Calculated properties

Crystal; Case; Method; Remark; Energy of the N-enriched interface relative to the stoichiometric one (N2 reservoir at 0 K, no corrections) [eV per N added]
TiN/AlN/TiN stack in short circuit ((0001)-oriented wurtzite film, Ti-terminated (111) electrodes); 8 cation planes thick, rock-salt TiN strained to fit the film, abrupt single-domain model, with 1/3 N added for each outermost cation at its top interface, polarized away from the top interface; RPBE on r2SCAN+rVV10 geometries; "not checked against measurements; includes any change in the interface's reconstruction"; 1.30
a shorted capacitor of polar (Pca21) Hf0.5Zr0.5O2 (111) between Ir(111) electrodes; 6 cation planes thick, ordered alloy, fcc Ir strained to fit the film, abrupt single-domain model, polarization counted from cubic fluorite, with 1/2 N added for each outermost cation at its top interface, polarized toward the top interface; PBEsol with a finer k-mesh on r2SCAN+rVV10 geometries; "not checked against measurements; includes any change in the interface's reconstruction"; 0.11